Calculated properties

Q: What does r2SCAN+rVV10 give for BiF3 (R-3c)?
A: The ΔEf is -2.52 eV/atom.
Experiment gives BiF3 (phase not stated) a formation enthalpy of -900 kJ/mol (298 K).

Task: estimate the r2SCAN result for RaSrSnO4 (C2/m).
Answer: calculated energy band gap 3.14 eV